Crystal	Space group	Case	Functional	Remark	Result	lab value
H2TaBiS6	R3	on the lattice of H2TaNbS6	PBE+D3(BJ)	-	D(E) averaged from about 0.2 eV below to about 0.2 eV above EF 0.459 states/eV per atom	-
B2 FeTi	-	at 4 GPa	PW91	doubtful	D(E) averaged from about 0.2 eV below to about 0.2 eV above EF 0.302 states/eV per atom	-
ZnCu2Ni	P4/mmm	-	DFT-r2SCAN	-	D(E) averaged from about 0.2 eV below to about 0.2 eV above EF 0.274 states/eV per atom; average Fermi velocity 6.531 10⁵ m/s	-
MoTiN2	P-3m1	on the lattice of ZrMoN2	RPBE	doubtful	D(E) averaged from about 0.2 eV below to about 0.2 eV above EF 0.367 states/eV per atom	-
NiPt3GeSi3	Pm	+0.75% shear strain between [001] and [010]	DFT-PBEsol	-	D(E) averaged from about 0.2 eV below to about 0.2 eV above EF 0.281 states/eV per atom; E_strain 0.213 meV per atom; shear component of the stress tensor 0.620 GPa	-
CSi9	Cm	-3.6% uniaxial strain along [001], other dimensions held	rSCAN	doubtful	D(E) averaged from about 0.2 eV below to about 0.2 eV above EF 0.025 states/eV per atom	-
ReZrS2Te2	P-6m2	-	DFT-PBE	-	D(E) averaged from about 0.2 eV below to about 0.2 eV above EF 0.793 states/eV per atom; spin polarization near EF 12.33 %; max. atomic spin moment ms 0.374 μ_B	-
CuPt-ordered Ga2AsSb	R3m	+1.6% biaxial strain in the (11-20) plane	DFT-PBEsol	-	D(E) averaged from about 0.2 eV below to about 0.2 eV above EF 0.032 states/eV per atom; E_strain 4.682 meV per atom; mean biaxial stress (tension positive) 1.901 GPa	-
Cu	-	-	DFT (LDA)	-	D(E) averaged from about 0.2 eV below to about 0.2 eV above EF 0.286 states/eV per atom; average Fermi velocity 11.21 10⁵ m/s; G_VRH 62.98 GPa; E_Hill 169.8 GPa; elastic tensor component C11 229.3 GPa; elastic tensor component C12 164.7 GPa	shear modulus 46 GPa (fcc), Young's modulus 130 GPa (fcc, 298 K), C11 170 GPa (fcc), C12 122.1 GPa (fcc)
GaInPSb	P3m1	+4.5% shear strain between [1-100] and [11-20]	DFT-PBEsol	-	D(E) averaged from about 0.2 eV below to about 0.2 eV above EF 0.185 states/eV per atom; average Fermi velocity 3.568 10⁵ m/s; E_strain 3.031 meV per atom; shear component of the stress tensor 0.818 GPa	-
HfTiN2	P4/mmm	at 2.5 GPa	WC	-	D(E) averaged from about 0.2 eV below to about 0.2 eV above EF 0.388 states/eV per atom; average Fermi velocity 7.731 10⁵ m/s	-
NiPdPtFe	Pmmm	+0.75% biaxial strain in the (010) plane	DFT-PBEsol	-	D(E) averaged from about 0.2 eV below to about 0.2 eV above EF 0.907 states/eV per atom; average Fermi velocity 3.161 10⁵ m/s; spin polarization near EF -56.14 %; max. atomic spin moment ms 3.127 μ_B; E_strain 1.215 meV per atom; mean biaxial stress (tension positive) 2.011 GPa	-
In2BP2As	P3m1	-	rSCAN	-	D(E) averaged from about 0.2 eV below to about 0.2 eV above EF 0.048 states/eV per atom	-
Ag2Br3	R-3c	-	LAK	-	D(E) averaged from about 0.2 eV below to about 0.2 eV above EF 1.061 states/eV per atom	-
Ta2VOs	Fm-3m	-	DFT-r2SCAN	-	D(E) averaged from about 0.2 eV below to about 0.2 eV above EF 0.607 states/eV per atom; average Fermi velocity 4.601 10⁵ m/s	-
MoHf2NbC4	Cmm2	-	rSCAN	-	D(E) averaged from about 0.2 eV below to about 0.2 eV above EF 0.671 states/eV per atom	-